Computed values

crystal & symmetry & case & functional & remark & ³⁹K nuclear quadrupole coupling constant (NQCC), eQV_zz/h [MHz] \\
\hline
quartz (silicon(IV) oxide) & P3_221, no. 154 & potassium interstitial defect complexed with carbon incorporated on the oxygen sublattice (K_{i}–C_{O}), charge 0, spin 1/2, about C1 symmetry, nucleus: K with 8 O at 2.48 to 3.01 Å, part of the defect, 4.96 Å from the atom with the most spin & PBEsol on HSE06 geometries & the sign means little, as η is near 1 & 4.30 \\